First-principles data

MgZnY4O8 (magnesium zinc yttrium oxide) in F-43m, #216; LDA (remark: doubtful: it includes the strain energy of another functional's geometry); ΔE_mix vs. Fd-3m ZnY2O4 and Fd-3m MgY2O4: -0.981 meV/atom